Simulation summary

DFT-r2SCAN run on VMo7Ge4Si12 (P4/mmm, No. 123), interstitial hydrogen atom finished: binding energy of a single interstitial H atom = -0.78 eV, volume change on inserting one H atom = 2.9 Å3, change in total cell magnetisation on addition of one hydrogen atom = 0.00 μB
DFT-HSE06 run on Ag2SeO4 (Fddd) finished: computed VBM–CBM gap = 2.39 eV
DFT-r2SCAN run on LiGdMgN2 (P2/m) finished: theoretical density = 5.78 g/cm³, decomposition energy (negative if stable) = 58 meV atom⁻¹, energy of cohesion = 4.50 eV atom⁻¹
RPBE run on Pd3Sn2Ge (Pnma), (001) surface, slab: large finished: RPBE adsorption energy of H = 0.24 eV, RPBE-calculated adsorption energy E_ads for CO = -0.70 eV, RPBE-calculated ΔE_ads(H) − ΔE_ads(CO) = 0.94 eV